Computed values

Task: estimate the MS2 result for the Si(As) defect (next to 4 Al) in Al₂As₂GaP (P3m1) (1/8 substitution) (remark: doubtful: it includes the strain energy of another functional's geometry).
Answer: ΔE_sub 2.29 eV